Calculated properties

Formula & Symmetry & Functional & Result & expt. \\
\hline
BeTe & F-43m & Boltzmann equation in r2SCAN & share of the lattice thermal conductivity that is tunnelling between modes at 300 K by the Boltzmann equation in r2SCAN 0.23 %; ratio of the best direction's lattice thermal conductivity to the worst's at 300 K by the Boltzmann equation in r2SCAN 1.00; lattice thermal conductivity in its worst direction at 300 K by the Boltzmann equation in r2SCAN 77.79 W/(m K); mean width of the phonons, as a share of their frequency, at 300 K by the Boltzmann equation in r2SCAN 0.23 %; mean lattice thermal conductivity in r2SCAN at 300 K 77.8 W/(m K) & - \\
tetragonal Ga2GeSe & I-42d & Boltzmann equation in r2SCAN+rVV10 & share of the lattice thermal conductivity that is tunnelling between modes at 300 K by the Boltzmann equation in r2SCAN 1.74 %; ratio of the best direction's lattice thermal conductivity to the worst's at 300 K by the Boltzmann equation in r2SCAN 1.06; lattice thermal conductivity in its worst direction at 300 K by the Boltzmann equation in r2SCAN 10.25 W/(m K); mean width of the phonons, as a share of their frequency, at 300 K by the Boltzmann equation in r2SCAN 1.10 %; mean lattice thermal conductivity at 300 K by the Boltzmann equation in r2SCAN 10.63 W/(m K) & - \\
monoclinic Na5UO5 & C2/m & Boltzmann equation in r2SCAN & share of the lattice thermal conductivity that is tunnelling between modes at 300 K by the Boltzmann equation in r2SCAN 5.57 %; mean width of the phonons, as a share of their frequency, at 300 K by the Boltzmann equation in r2SCAN 2.17 % & - \\
rhombohedral La6WO12 & R-3 & Boltzmann equation in r2SCAN & share of the lattice thermal conductivity that is tunnelling between modes at 300 K by the Boltzmann equation in r2SCAN 11.34 %; ratio of the best direction's lattice thermal conductivity to the worst's at 300 K by the Boltzmann equation in r2SCAN 1.32; lattice thermal conductivity in its worst direction at 300 K by the Boltzmann equation in r2SCAN 3.36 W/(m K); mean width of the phonons, as a share of their frequency, in r2SCAN at 300 K 2.7 %; mean lattice thermal conductivity in r2SCAN at 300 K 3.72 W/(m K) & - \\
Cd5Te4S & R3m & Boltzmann equation in r2SCAN+rVV10 & share of the lattice thermal conductivity that is tunnelling between modes at 300 K by the Boltzmann equation in r2SCAN 4.00 %; ratio of the best direction's lattice thermal conductivity to the worst's at 300 K by the Boltzmann equation in r2SCAN 1.25; lattice thermal conductivity in its worst direction at 300 K by the Boltzmann equation in r2SCAN 2.62 W/(m K); mean width of the phonons, as a share of their frequency, at 300 K by the Boltzmann equation in r2SCAN 3.00 %; mean lattice thermal conductivity at 300 K by the Boltzmann equation in r2SCAN 3.05 W/(m K) & - \\
SrB2O4 & Pbcn & Boltzmann equation in r2SCAN & share of the lattice thermal conductivity that is tunnelling between modes at 300 K by the Boltzmann equation in r2SCAN 6.91 %; ratio of the best direction's lattice thermal conductivity to the worst's at 300 K by the Boltzmann equation in r2SCAN 4.20; lattice thermal conductivity in its worst direction at 300 K by the Boltzmann equation in r2SCAN 2.19 W/(m K); mean width of the phonons, as a share of their frequency, at 300 K by the Boltzmann equation in r2SCAN 4.24 %; mean lattice thermal conductivity at 300 K by the Boltzmann equation in r2SCAN 4.55 W/(m K) & - \\
monoclinic Pb2Bi2O2S3 & C2/m & Boltzmann equation in r2SCAN+rVV10 & share of the lattice thermal conductivity that is tunnelling between modes at 300 K by the Boltzmann equation in r2SCAN 13.20 %; ratio of the best direction's lattice thermal conductivity to the worst's at 300 K by the Boltzmann equation in r2SCAN 3.33; lattice thermal conductivity in its worst direction at 300 K by the Boltzmann equation in r2SCAN 0.86 W/(m K); mean width of the phonons, as a share of their frequency, at 300 K by the Boltzmann equation in r2SCAN 4.19 %; mean lattice thermal conductivity at 300 K by the Boltzmann equation in r2SCAN 1.69 W/(m K) & - \\
corundum-type Ga2O3 & - & Boltzmann equation in r2SCAN & share of the lattice thermal conductivity that is tunnelling between modes at 300 K by the Boltzmann equation in r2SCAN 4.00 %; ratio of the best direction's lattice thermal conductivity to the worst's at 300 K by the Boltzmann equation in r2SCAN 1.20; lattice thermal conductivity in its worst direction at 300 K by the Boltzmann equation in r2SCAN 14.16 W/(m K); mean width of the phonons, as a share of their frequency, at 300 K by the Boltzmann equation in r2SCAN 2.00 %; mean lattice thermal conductivity at 300 K by the Boltzmann equation in r2SCAN 15.08 W/(m K); mean lattice thermal conductivity in r2SCAN at 300 K in grains of 20 nm 5.76 W/(m K) & Ga2O3 (β, C2/m): thermal conductivity 0.2 W/(cm K) \\
SrAl2O4 & P21/c & Boltzmann equation in r2SCAN & share of the lattice thermal conductivity that is tunnelling between modes at 300 K by the Boltzmann equation in r2SCAN 26.66 %; mean width of the phonons, as a share of their frequency, at 300 K by the Boltzmann equation in r2SCAN 1.96 % & - \\
Bi2Si3O9 & P63/m & Boltzmann equation in r2SCAN & share of the lattice thermal conductivity that is tunnelling between modes at 300 K by the Boltzmann equation in r2SCAN 10.88 %; ratio of the best direction's lattice thermal conductivity to the worst's at 300 K by the Boltzmann equation in r2SCAN 1.12; lattice thermal conductivity in its worst direction at 300 K by the Boltzmann equation in r2SCAN 2.49 W/(m K); mean width of the phonons, as a share of their frequency, in r2SCAN at 300 K 2.2 %; mean lattice thermal conductivity at 300 K by the Boltzmann equation in r2SCAN 2.69 W/(m K) & - \\
monoclinic Rb3FeO3 & C2/m & Boltzmann equation in r2SCAN & share of the lattice thermal conductivity that is tunnelling between modes at 300 K by the Boltzmann equation in r2SCAN 27.55 %; mean width of the phonons, as a share of their frequency, in r2SCAN at 300 K 6.4 % & - \\
luzonite-type In0.75Ga0.25As & P-43m & Boltzmann equation in r2SCAN+rVV10 & share of the lattice thermal conductivity that is tunnelling between modes at 300 K by the Boltzmann equation in r2SCAN 0.90 %; ratio of the best direction's lattice thermal conductivity to the worst's at 300 K by the Boltzmann equation in r2SCAN 1.00; lattice thermal conductivity in its worst direction at 300 K by the Boltzmann equation in r2SCAN 18.07 W/(m K); mean width of the phonons, as a share of their frequency, at 300 K by the Boltzmann equation in r2SCAN 1.00 %; mean lattice thermal conductivity in r2SCAN with dispersion forces at 300 K 18.1 W/(m K) & In0.75Ga0.25As (alloy, F-43m): thermal conductivity 0.08 W/(cm K) (polycrystal, 300 K) \\
tetragonal MgAl2SiN4 & I-42m & Boltzmann equation in r2SCAN & share of the lattice thermal conductivity that is tunnelling between modes at 300 K by the Boltzmann equation in r2SCAN 0.15 %; ratio of the best direction's lattice thermal conductivity to the worst's at 300 K by the Boltzmann equation in r2SCAN 1.06; lattice thermal conductivity in its worst direction at 300 K by the Boltzmann equation in r2SCAN 119.09 W/(m K); mean width of the phonons, as a share of their frequency, at 300 K by the Boltzmann equation in r2SCAN 0.23 %; mean lattice thermal conductivity in r2SCAN at 300 K 123.64 W/(m K) & - \\
rhombohedral CdAl4As4Se & R3m & Boltzmann equation in r2SCAN & share of the lattice thermal conductivity that is tunnelling between modes at 300 K by the Boltzmann equation in r2SCAN 0.64 %; ratio of the best direction's lattice thermal conductivity to the worst's at 300 K by the Boltzmann equation in r2SCAN 3.84; lattice thermal conductivity in its worst direction at 300 K by the Boltzmann equation in r2SCAN 5.53 W/(m K); mean width of the phonons, as a share of their frequency, at 300 K by the Boltzmann equation in r2SCAN 0.62 %; mean lattice thermal conductivity in r2SCAN at 300 K 16.0 W/(m K) & - \\
B4 MgSe & - & Boltzmann equation in r2SCAN & share of the lattice thermal conductivity that is tunnelling between modes at 300 K by the Boltzmann equation in r2SCAN 0.15 %; ratio of the best direction's lattice thermal conductivity to the worst's at 300 K by the Boltzmann equation in r2SCAN 1.17; lattice thermal conductivity in its worst direction at 300 K by the Boltzmann equation in r2SCAN 23.59 W/(m K); mean width of the phonons, as a share of their frequency, at 300 K by the Boltzmann equation in r2SCAN 0.73 %; mean lattice thermal conductivity at 300 K by the Boltzmann equation in r2SCAN 24.89 W/(m K); mean lattice thermal conductivity in r2SCAN at 300 K in grains of 20 nm 5.22 W/(m K) & - \\
orthorhombic SnVO4 & Cmmm & Boltzmann equation in r2SCAN & share of the lattice thermal conductivity that is tunnelling between modes at 300 K by the Boltzmann equation in r2SCAN 2.52 %; mean width of the phonons, as a share of their frequency, in r2SCAN at 300 K 2.0 % & - \\